DFT results

* Ta–O bond cleavage in TaO(OH)2-OTaO(OH)2 (a cluster model of Ta2O5) by NH3 in aqueous solution, microsolvated by 3 additional H2O, etchant at 1 M, associative route (new group binds the metal first), not the lowest identified: LC-ωPBE-D3(BJ)/SMD//B3LYP-D4 (remark: this method missed its lab check; the metal has fewer neighbors than in many solids, so may react far more easily than its film; the metal may hold too few waters; ωB97M-V's barriers on metals are below measured ones; forms with a further bridge, which can be much lower, were left out) maximum Gibbs energy rise from the reactants or any minimum to a later transition state at 25 °C 78.3 kJ/mol
* hexagonal La2O3 [P-3m1], Zr on La's site next to interstitial O, charge 0, spin 1/2, about Cs symmetry, nucleus: O with 1 Zr at 2.02 Å, 1 O at 2.12 Å and 2 La at 2.47 Å, part of the defect, 2.12 Å from the atom with the most spin: r2SCAN on HSE06 geometries (remark: this charge is never the stable one; in a test radical the isotropic part was over 25% off the all-electron value) isotropic part of the ¹⁷O hyperfine tensor -98.9 MHz, uniaxial hyperfine constant b of the oxygen-17 nucleus (A∥ = a + 2b) -70.7 MHz
* HfZrO4 [Cmmm], interstitial Ti: hybrid DFT (HSE06) (remark: a lower state may be missing; less sure for a partly filled d or f shell; a charge may not be stable; the host's gap may be too narrow; this method missed its lab check) (0/+) defect level below the bottom of the conduction band 0.42 eV, (-/0) defect level below the bottom of the conduction band 0.35 eV
* bare Si(001)-2×1 surface, reaction SiH3Cl(g) → SiH2Cl* + H* (dissociative adsorption) at neighbouring atoms of two dimers in one row (bare Ge and bare Ge), cell cross-section 2.36 nm² parallel to the surface: transition-state theory on rev-vdW-DF2//r2SCAN+rVV10 (remark: r2SCAN+rVV10 missed its lab check on barriers; a state with two lone dangling bonds may have a lower, spin-polarized form) log10 of the surface reaction rate constant in s⁻¹, starting from the adsorbed state, at 400 °C 7.1, log10 of the surface reaction rate constant in s⁻¹, starting from the adsorbed state, at 600 °C 8.1
* single Ti atom adsorbed on the Co(0001) surface at a biaxial tensile strain of 1.5%: transition-state theory on RPBE (remark: not checked against measurements) single-path hopping rate in the most favourable direction at 25 °C 1.7e+09 s⁻¹, single-path hopping rate in the most favourable direction at 100 °C 7.8e+09 s⁻¹, single-path hopping rate in the most favourable direction at 250 °C 4.3e+10 s⁻¹, single-path hopping rate in the most favourable direction at 400 °C 1.1e+11 s⁻¹
* gas-phase dissociative ionization e⁻ + AsCl2(hmds) → AsCl(hmds)⁺ + Cl + 2 e⁻, hmds: bis(trimethylsilyl)amido: r2SCAN-D4//ωB97X-D3(BJ) (remark: not checked against measurements) thermochemical reaction threshold ΔE(0 K) 9.91 eV
* the reaction MoCp2Cl2* + Zn* → MoCp2Cl* + ZnCl* on Mo(110): harmonic transition-state theory on r2SCAN+rVV10//rev-vdW-DF2 (remark: the same calculation in rev-vdW-DF2 missed its lab check on barriers; the barrier may be far too high, as the path may not begin at the reactant's lowest pose; DFT didn't follow the whole path) log10 of the forward rate constant in site⁻¹ s⁻¹ at 200 °C and unit coverages -6.6, log10 of the forward rate constant in site⁻¹ s⁻¹ at 300 °C and unit coverages -3.1, log10 of the forward rate constant in site⁻¹ s⁻¹ at 400 °C and unit coverages -0.7
* 3C-SiC crystal (F-43m) with 1.5×10²¹ oxygen atoms per cubic centimeter incorporated on 3.12% of its silicon sites, periodic impurities in the neutral charge state, lattice vectors from r2SCAN before doping, defect point group C2v, SOC off: HSE06 on r2SCAN geometries (remark: not checked against measurements) M_rms·V_cell for dopant scattering of electrons (q = 1.44 Å⁻¹, states 0.00 eV from Ec) 26 eV Å³
* elementary step CH3OH* ⟶ CH2OH* + H* on a Ru(0001) surface precovered with trimethylenemethane, C(CH2)3, at 2.9 nm⁻², 1.02 nm² cell, tmm: trimethylenemethane: r2SCAN+rVV10//rev-vdW-DF2 (remark: the same calculation in rev-vdW-DF2 missed its lab check on clean surfaces' barriers) activation energy from the adsorbed reactant 0.61 eV, transition-state energy relative to the separately adsorbed products 0.63 eV, Ea,app (from the gas-phase reactant) 0.31 eV
* interstitially incorporated Au in amorphous TaB2, inserted into the largest voids, then relaxed, average over sites: DFT (r2SCAN) (remark: a learned potential made the glass) net atomic charge of Au at its resting site from Bader analysis -0.75 e, volume assigned to gold at rest by Bader partitioning of the charge density 17.8 Å3, atomic magnetic moment of Au at a local energy minimum 0 Bohr magnetons, d_min(Au–X) at rest, X = any neighbouring atom 2.14 Å
* bare NiSi(010), in the setting Pnma, whose b is the shortest axis, surface Si atom (bonded to 4 Ni and Si, and to P of the adsorbate; 0.1 Å above the adsorbate-free surface's top heavy atom; one of 2 alike) beside intact adsorbed PCl3, coverage 0.89 per nm²: r2SCAN ΔSCF on r2SCAN+rVV10 geometries (remark: its lab check passed, but had no case like this; the thin slab distorts; the surface is metastable, as it has a lower form; at best metastable, as a reacted form is lower) Si 2p3/2 core-level binding energy relative to EF (calibrated against one experimental peak) 99.39 eV, XPS chemical shift of Si 2p3/2 from the substrate component -0.17 eV, Si 2p3/2 core-level shift excluding final-state screening, relative to the same line of the substrate -0.15 eV, Si 2p3/2 final-state shift vs. the substrate line -0.02 eV
* m-HfO2(-111) chlorinated to 9.2 Cl per nm², ligand transfer Cl* + Si(CH3)3(NMe2) → NMe2* + SiCl(CH3)3, which hands NMe2 to a top Hf atom (originally bonded to 4 O and 3 Cl), simulation cell with a 1.31 nm² cross-section parallel to the surface: RPBE//r2SCAN+rVV10 (remark: not checked against measurements; a far lower form of the product probably exists; includes the strain of a crowded layer; the product has a lower form) energy of reaction between the separated reactants and the separated products 0.73 eV, energy of the desorbed gaseous product relative to its adsorbed state -0.83 eV
* reaction [Hg(C2O4)(H2O)3](aq) ⇌ [Hg(C2O4)(OH)(H2O)]⁻(aq) + H2O + H⁺(aq), ligand, in any protonation state: oxalate: LC-ωPBE-D3(BJ)/SMD//B3LYP-D4 with no outer waters and a literature proton hydration energy (remark: the same calculation in ωB97M-V/SMD missed its lab check; the method's mean absolute error on like measurements is 4.1 log units) negative base-10 logarithm of the acid dissociation constant at 25 °C 1.5
* cubic W(501) slab [Im-3m, No. 229], stepped surface with (100) terraces, unreconstructed: DFT-PBEsol (remark: not checked against measurements) surface energy per unit area 4.24 J m-2; vs experimental value: W (bcc, Im-3m): mean surface energy 2.8 J/m²
* interstitially incorporated W in amorphous GeSe, charge +6 e, most stable site in each amorphous cell, cell-averaged: DFT (r2SCAN) (remark: a learned potential made the glass) atoms-in-molecules (AIM) charge on W 1.06 e, total spin moment of the cell 0.0 Bohr magnetons
* orthorhombic Sb2Se3 [Pnma], interstitial N: hybrid DFT (HSE06) (remark: a lower state may be missing; this method missed its lab check) (+/3+) defect level above the top of the valence band 0.33 eV, (+/3+) defect level below the bottom of the conduction band 1.11 eV, (-/+) defect level above the top of the valence band 0.44 eV, (-/+) defect level below the bottom of the conduction band 1.01 eV, (3-/-) defect level above the top of the valence band 1.08 eV, (3-/-) defect level below the bottom of the conduction band 0.37 eV